Calculated properties

* hydroxylated m-HfO2(-111) surface with terminal OH, bridging OH and H2O coverages of 2.3, 2.3 and 2.3 nm⁻², surface O atom (bonded to H and Hf, and to Ga of the adsorbate; level with the adsorbate-free surface's top heavy atom) beside the adsorbed product of the step O-H* + GaMe3 → O-GaMe2* + CH4, at a coverage of 0.76/nm²: HSE06 ΔSCF on r²SCAN+rVV10 geometries (remark: its lab check passed, but had no case like this; the product may have lower forms) O 1s core-level binding energy (CLBE, from the surface's pre-adsorption vacuum level, aligned to one measured peak) 536.40 eV, O 1s binding energy shift relative to the substrate peak 1.68 eV
* hydroxylated α-cristobalite SiO2(101) (single silanols, 4.9 OH/nm²), O atom (in C3H9O4Si; bonded to H and O; donating an H bond to O) of the adsorbed product of the step O-SiHMe(OEt)* + O3 → O-SiMe(OEt)(OOOH)* (earlier: SiHMe(OEt)2 binds at O-H and loses OEt as EtOH), at a coverage of 0.61/nm²: r²SCAN ΔSCF on r²SCAN+rVV10 geometries (remark: its lab check passed, but had no case like this; the product may have lower forms; less sure, as electrons probably drifted into a level that the hole pulls down) O 1s core-level binding energy (CLBE, from the surface's pre-adsorption vacuum level, aligned to one measured peak) 539.69 eV, O 1s binding energy shift relative to the substrate peak 1.71 eV, ΔBE_final(O 1s) vs. substrate peak 0.03 eV